Calculated properties

GGA-PBEsol predicts that Ga2Be3Si6O18 [No. 192] has a volume per atom of 12 Å^3/atom.

r²SCAN gives TiThO4 [No. 141] a volume per atom of 15 Å^3/atom.

HSE gives CaMgTe2 [I-42d] a volume per atom of 39 Å^3/atom.

HSE gives Be2Sr3O3Te2 [No. 155] a volume per atom of 23 Å^3/atom.

r²SCAN gives Sc6Zr14CdB38Bi [P3m1] a volume per atom of 11 Å^3/atom.

r2SCAN+D4 predicts that Li3Cu(C6H4O3N)4·4H2O [No. 1] has a volume per atom of 9 Å^3/atom.

r2SCAN+rVV10 gives Y4K2C6Te5 [No. 164] a volume per atom of 23 Å^3/atom.

r²SCAN gives HgAgPd4Y [No. 65] a volume per atom of 17 Å^3/atom.